DFT results

MnIn<sub>12</sub> [No. 204] by r2SCAN -> atomic volume 25.0 Å3/atom
Si5C3 [R3m], +1% uniaxial strain along [0001] by PBEsol -> atomic volume 12.2 Å3/atom